Computed values

Calculations on Sc2CF2 (R-3m) (+1.5% biaxial strain in the (0001) plane) with PET-MAD-S 1.6+D3(BJ) (machine-learned potential) yield a volume of 13.2 Å³ per atom. With r2SCAN+D3(BJ)-ATM, we obtain for Br₅ClN₂Y₄ (Cm, No. 8) a volume of 24.9 Å³ per atom. With mBEEF, we obtain for AuBaSi₃ (I4mm, No. 107) a volume of 20.2 Å³ per atom. With r2SCAN+rVV10, we obtain for WRu2Ni (P4/mmm) (-1% uniaxial strain along [001]) a volume of 13.2 Å³ per atom. With WC, we obtain for Bi₂Cs₂O₅ (P1, No. 1) a volume of 23.7 Å³ per atom. Calculations on AgF₆KZr (P312, No. 149) with r2SCAN meta-GGA yield a volume of 18.4 Å³ per atom. Calculations on GaAl3N4 (Amm2) with PET-MAD-S 1.6 (machine-learned potential) yield a volume of 10.7 Å³ per atom. Calculations on Se₃W (Pm-3m, No. 221) (+2.4% biaxial strain in the (001) plane) with DFT (PBEsol) yield a volume of 30.4 Å³ per atom.